First-principles data

Task: estimate the HSE06 + SOC result for the InAlAs (In fraction 0.4375)–In0.75Al0.25As0.125P0.875 heterointerface, coherently strained to (110)-oriented InP.
Answer: conduction band lineup (In0.75Al0.25As0.125P0.875 measured from In0.4375Al0.5625As) -0.093 eV, valence band lineup (In0.4375Al0.5625As measured from In0.75Al0.25As0.125P0.875) 0.182 eV, theoretical bandgap of In0.4375Al0.5625As 1.497 eV and theoretical bandgap of In0.75Al0.25As0.125P0.875 1.586 eV

Task: estimate the HSE06 + SOC result for the Al0.3125Ga0.6875P0.75Sb0.25–GaAs heterointerface, coherently strained to (001)-oriented GaAs.
Answer: conduction band lineup (GaAs measured from Al0.3125Ga0.6875P0.75Sb0.25) -0.159 eV, valence band lineup (Al0.3125Ga0.6875P0.75Sb0.25 measured from GaAs) -0.080 eV, theoretical bandgap of Al0.3125Ga0.6875P0.75Sb0.25 1.543 eV and theoretical bandgap of GaAs 1.304 eV

Task: estimate the a dielectric-dependent hybrid + SOC result for the LaAl0.75Lu0.25O3–KTaO3 heterointerface, coherently strained to (001)-oriented LaAl0.75Lu0.25O3 (remark: this method failed a lab check: barrier for electrons).
Answer: conduction band lineup (KTaO3 measured from LaAl0.75Lu0.25O3) -2.589 eV

Task: estimate the HSE06 + SOC result for the InAlP (In fraction 0.4375)–AlGaAs (Al fraction 0.125) heterointerface, coherently strained to (001)-oriented GaAs.
Answer: conduction band lineup (Al0.125Ga0.875As measured from In0.4375Al0.5625P) 0.003 eV, valence band lineup (In0.4375Al0.5625P measured from Al0.125Ga0.875As) -0.740 eV, theoretical bandgap of In0.4375Al0.5625P 2.177 eV and theoretical bandgap of Al0.125Ga0.875As 1.439 eV

Q: What does a dielectric-dependent hybrid + SOC give for BiLuO3/Ba0.5Sr0.5HfO3 on Ba0.5Sr0.5HfO3(001) (remark: this method failed a lab check: barrier for electrons)?
A: The conduction band lineup (Ba0.5Sr0.5HfO3 measured from BiLuO3) is 1.249 eV.

Task: estimate the a dielectric-dependent hybrid + SOC result for the β-(Al0.375Ga0.625)2O3–β-(Al0.75In0.25)2O3 heterointerface, coherently strained to (−201)-oriented β-(Al0.375Ga0.625)2O3.
Answer: conduction band lineup (β-(Al0.75In0.25)2O3 measured from β-(Al0.375Ga0.625)2O3) 0.305 eV, theoretical bandgap of β-(Al0.375Ga0.625)2O3 5.946 eV and theoretical bandgap of β-(Al0.75In0.25)2O3 6.091 eV

Task: estimate the HSE06 + SOC result for the AlGaSb (Al fraction 0.5625)–AlAsSb (Sb fraction 0.9375) heterointerface, coherently strained to (001)-oriented InAs.
Answer: conduction band lineup (AlAs0.0625Sb0.9375 measured from Al0.5625Ga0.4375Sb) 0.000 eV, valence band lineup (Al0.5625Ga0.4375Sb measured from AlAs0.0625Sb0.9375) 0.241 eV, theoretical bandgap of Al0.5625Ga0.4375Sb 1.224 eV and theoretical bandgap of AlAs0.0625Sb0.9375 1.465 eV

Task: estimate the HSE06 + SOC result for CdS/Zn0.9375Mg0.0625Se0.5Te0.5 on InP(001).
Answer: conduction band lineup (Zn0.9375Mg0.0625Se0.5Te0.5 measured from CdS) 0.942 eV, valence band lineup (CdS measured from Zn0.9375Mg0.0625Se0.5Te0.5) -1.053 eV, theoretical bandgap of CdS 2.092 eV and theoretical bandgap of Zn0.9375Mg0.0625Se0.5Te0.5 1.982 eV

Task: estimate the a dielectric-dependent hybrid + SOC result for K0.5Na0.5NbO3/K0.5Ag0.5Ta0.25Nb0.75O3 on K0.5Ag0.5Ta0.25Nb0.75O3(001) (remark: this method failed a lab check: barrier for electrons).
Answer: conduction band lineup (K0.5Ag0.5Ta0.25Nb0.75O3 measured from K0.5Na0.5NbO3) 0.010 eV

Task: estimate the HSE06 + SOC result for the ZnSeTe (Te fraction 0.125)–ZnSTe (Te fraction 0.25) heterointerface, coherently strained to (001)-oriented GaAs.
Answer: conduction band lineup (ZnS0.75Te0.25 measured from ZnSe0.875Te0.125) 0.099 eV, valence band lineup (ZnSe0.875Te0.125 measured from ZnS0.75Te0.25) 0.042 eV, theoretical bandgap of ZnSe0.875Te0.125 2.072 eV and theoretical bandgap of ZnS0.75Te0.25 2.212 eV

Task: estimate the HSE06 + SOC result for the InAlSb (In fraction 0.1875)–GaSb heterointerface, coherently strained to (001)-oriented GaSb.
Answer: conduction band lineup (GaSb measured from In0.1875Al0.8125Sb) -0.415 eV, valence band lineup (In0.1875Al0.8125Sb measured from GaSb) -0.303 eV, theoretical bandgap of In0.1875Al0.8125Sb 1.307 eV and theoretical bandgap of GaSb 0.589 eV

Q: What does HSE06 + SOC give for the In0.125Al0.1875Ga0.6875Sb–InAs heterointerface, coherently strained to (001)-oriented InAs?
A: The conduction band lineup (InAs measured from In0.125Al0.1875Ga0.6875Sb) is -1.007 eV, the valence band lineup (In0.125Al0.1875Ga0.6875Sb measured from InAs) is 0.574 eV, the theoretical bandgap of In0.125Al0.1875Ga0.6875Sb is 0.732 eV and the theoretical bandgap of InAs is 0.300 eV.

Q: What does HSE06 + SOC give for the InAs–In0.75Al0.25As0.875Sb0.125 heterointerface, coherently strained to (001)-oriented GaSb?
A: The conduction band lineup (In0.75Al0.25As0.875Sb0.125 measured from InAs) is 0.313 eV, the valence band lineup (InAs measured from In0.75Al0.25As0.875Sb0.125) is -0.058 eV, the theoretical bandgap of InAs is 0.263 eV and the theoretical bandgap of In0.75Al0.25As0.875Sb0.125 is 0.517 eV.

Task: estimate the HSE06 + SOC result for the InAlAs (In fraction 0.125)–AlAsSb (Sb fraction 0.8125) heterointerface, coherently strained to (001)-oriented InP.
Answer: conduction band lineup (AlAs0.1875Sb0.8125 measured from In0.125Al0.875As) 0.176 eV, valence band lineup (In0.125Al0.875As measured from AlAs0.1875Sb0.8125) -0.657 eV, theoretical bandgap of In0.125Al0.875As 1.679 eV and theoretical bandgap of AlAs0.1875Sb0.8125 1.197 eV

Q: What does HSE06 + SOC give for the InGaAs (In fraction 0.9375)–InP heterointerface, coherently strained to (001)-oriented InP?
A: The conduction band lineup (InP measured from In0.9375Ga0.0625As) is 0.468 eV, the valence band lineup (In0.9375Ga0.0625As measured from InP) is 0.570 eV, the theoretical bandgap of In0.9375Ga0.0625As is 0.346 eV and the theoretical bandgap of InP is 1.384 eV.

Q: What does HSE06 + SOC give for the InAsP (P fraction 0.8125)–In0.875Al0.125As0.25P0.75 heterointerface, coherently strained to (110)-oriented InP?
A: The conduction band lineup (In0.875Al0.125As0.25P0.75 measured from InAs0.1875P0.8125) is 0.106 eV, the valence band lineup (InAs0.1875P0.8125 measured from In0.875Al0.125As0.25P0.75) is 0.061 eV, the theoretical bandgap of InAs0.1875P0.8125 is 1.180 eV and the theoretical bandgap of In0.875Al0.125As0.25P0.75 is 1.348 eV.

Task: estimate the HSE06 + SOC result for the HgCdSe (Hg fraction 0.5)–AlSb heterointerface, coherently strained to (110)-oriented InAs (remark: this method failed a lab check: barrier for electrons).
Answer: conduction band lineup (AlSb measured from Hg0.5Cd0.5Se) 1.616 eV

Task: estimate the HSE06 + SOC result for the MgSTe (Te fraction 0.375)–In0.25Ga0.75As0.1875Sb0.8125 heterointerface, coherently strained to (110)-oriented InAs (remark: this method failed a lab check: barrier for electrons).
Answer: conduction band lineup (In0.25Ga0.75As0.1875Sb0.8125 measured from MgS0.625Te0.375) -0.569 eV

Q: What does HSE06 + SOC give for Cd0.75Mg0.25Te/Cd0.875Mg0.125Te on CdTe(001)?
A: The conduction band lineup (Cd0.875Mg0.125Te measured from Cd0.75Mg0.25Te) is -0.114 eV, the valence band lineup (Cd0.75Mg0.25Te measured from Cd0.875Mg0.125Te) is -0.078 eV, the theoretical bandgap of Cd0.75Mg0.25Te is 1.643 eV and the theoretical bandgap of Cd0.875Mg0.125Te is 1.450 eV.

Q: What does a dielectric-dependent hybrid + SOC give for the β-(Al0.25Ga0.75)2O3–β-(Al0.75In0.25)2O3 heterointerface, coherently strained to (001)-oriented β-Ga2O3?
A: The conduction band lineup (β-(Al0.75In0.25)2O3 measured from β-(Al0.25Ga0.75)2O3) is 0.394 eV, the theoretical bandgap of β-(Al0.25Ga0.75)2O3 is 5.391 eV and the theoretical bandgap of β-(Al0.75In0.25)2O3 is 6.107 eV.

Q: What does HSE06 + SOC give for the MgSe–CdSe heterointerface, coherently strained to (001)-oriented GaSb?
A: The conduction band lineup (CdSe measured from MgSe) is -1.272 eV, the valence band lineup (MgSe measured from CdSe) is -0.703 eV, the theoretical bandgap of MgSe is 3.363 eV and the theoretical bandgap of CdSe is 1.388 eV.

Q: What does HSE06 + SOC give for the GaP–AlGaP (Al fraction 0.6875) heterointerface, coherently strained to (110)-oriented GaP?
A: The conduction band lineup (Al0.6875Ga0.3125P measured from GaP) is -0.417 eV, the valence band lineup (GaP measured from Al0.6875Ga0.3125P) is 0.394 eV, the theoretical bandgap of GaP is 2.218 eV and the theoretical bandgap of Al0.6875Ga0.3125P is 2.195 eV.

Task: estimate the HSE06 + SOC result for the SiGe (Ge fraction 0.875)–SiGe (Ge fraction 0.6875) heterointerface, coherently strained to (001)-oriented Ge.
Answer: conduction band lineup (Si0.3125Ge0.6875 measured from Si0.125Ge0.875) -0.168 eV, valence band lineup (Si0.125Ge0.875 measured from Si0.3125Ge0.6875) 0.110 eV, theoretical bandgap of Si0.125Ge0.875 0.811 eV and theoretical bandgap of Si0.3125Ge0.6875 0.753 eV

Q: What does HSE06 + SOC give for Al0.1875Ga0.8125N/In0.3125Al0.6875N on GaN(10−10)?
A: The conduction band lineup (In0.3125Al0.6875N measured from Al0.1875Ga0.8125N) is -0.364 eV and the theoretical bandgap of Al0.1875Ga0.8125N is 3.503 eV.